First-principles data

* monoclinic Pt<sub>6</sub>NbAl<sub>8</sub> (No. 8), intermediate pair: CHGNet 0.3.0 (machine-learned potential) pair interaction energy (negative = attractive) 0.112 eV